First-principles data

Task: estimate the PBEsol on rescaled r2SCAN geometries result for N trapped at a vacancy of Si in WSi2 in I4/mmm (N next to 1 Si and 4 W) (remark: not checked against measurements).
Answer: binding energy of interstitial N to the vacancy (positive if they attract, without zero-point energy) 1.63 eV and binding energy of interstitial N to the vacancy (positive if they attract, with zero-point energy from r2SCAN) 1.66 eV

Task: estimate the RPBE on rescaled r2SCAN geometries result for N at a vacancy trap on the B sublattice of HfB2 in P6/mmm, hexagonal (N coordinated by 2 B) (remark: not checked against measurements).
Answer: binding energy of interstitial N to the vacancy (positive if they attract, without zero-point energy) 2.71 eV and binding energy of interstitial N to the vacancy (positive if they attract, with zero-point energy from r2SCAN) 2.76 eV